Ce1 Na2 Pa1 Te4 (#10) by r2SCAN+rVV10 → states at Fermi level with spin-orbit coupling 0.40 per eV per atom
Fe1 O4 Pt1 (#65) by r2SCAN+U → states at Fermi level with spin-orbit coupling 0.43 per eV per atom
C1 S3 Ta3 (#11) by r²SCAN → states at Fermi level with spin-orbit coupling 0.27 per eV per atom, cohesive energy with spin-orbit coupling 6.59 eV/atom
Y2Te (C2/m) by r2SCAN+rVV10 → states at Fermi level with spin-orbit coupling 0.63 per eV per atom
Pd5 Ta1 (#12) by r²SCAN → states at Fermi level with spin-orbit coupling 0.68 per eV per atom
CaAu2InAl (P4/nmm) by r²SCAN → states at Fermi level with spin-orbit coupling 0.38 per eV per atom
Ca2Pt3Sn5 (Cmc21) by r²SCAN → states at Fermi level with spin-orbit coupling 0.25 per eV per atom
LaPdAu2 (Cmcm) by r²SCAN → states at Fermi level with spin-orbit coupling 0.34 per eV per atom
C1 Hf3 In1 (#63) by r²SCAN → states at Fermi level with spin-orbit coupling 0.51 per eV per atom
Cu2Au3In (Cmmm) by r²SCAN → states at Fermi level with spin-orbit coupling 0.30 per eV per atom
As2 Ca2 Sb1 (#127) by r2SCAN+rVV10 → states at Fermi level with spin-orbit coupling 0.28 per eV per atom
Fe1 Sn3 Y3 (#12) by r²SCAN → states at Fermi level with spin-orbit coupling 0.45 per eV per atom